First-principles data

According to PBEsol, ScGa2YN4 in Pmm2 has a compression modulus of 148 GPa.
At the PET-OMat-S (machine-learned potential) level, Y3Cu4Al2 in C2/m shows a compression modulus of 78 GPa.
At the PET-OMat-S (machine-learned potential) level, NbNi3Ge2 in P63/mmc, hexagonal shows a compression modulus of 178 GPa.
According to PBEsol, SrScAg2Ga2 in P-3m1, trigonal has a compression modulus of 63 GPa.